DD-RSH-CAM with spin-orbit coupling run on zinc-blende magnesium selenide in F-43m, #216 finished: calculated band gap = 4.48 eV [experiment: band gap 4.05 eV (zinc blende, 300 K)]
r2SCAN+rVV10 run on CdHg3S4 in I-42m, #121 finished: net magnetization = 0.00 μB per atom
r2SCAN meta-GGA run on TiSc2N3 in C2/m, #12 finished: calculated band gap = 0.00 eV
derived from the RPA on the spins' coupling (on r2SCAN+U's orbitals) run on MnNaSi2O6 pyroxene (remark: too small to rank the orders) finished: ΔE_RPA = E(FM) − E(lowest antiparallel order) = 1.7 meV per magnetic atom